Calculated properties

crystal & case & method & remark & intrinsic-atomic-orbital (IAO) charge of Si (ground state) [e] \\
\hline
SiO$_2$/Si(111) stack & Si atom (bonded to 1 H at 1.53 Å, 1 O at 1.72 Å and 3 Si at 2.33 to 2.50 Å; bonded to the added H; 0.4 Å into the Si from the interface) at interstitial H (charge -1; 0.5 Å into the amorphous SiO2 from the interface) in a stack & DFT-HSE06 & one small model of the interface & 0.53 \\